At the DFT (PBEsol) level, LaAlOSe$_2$ in C2/m, #12 shows an average distance from La to its 3 nearest neighbors of 2.444 angstrom.